{"compound": "C3Re2U2", "space_group": "C2/m", "system": "without spin polarization", "method": "r²SCAN", "computed bandgap [eV]": 0.0}
{"compound": "FO7Zr4", "space_group": "Imm2", "method": "r²SCAN", "computed bandgap [eV]": 0.1}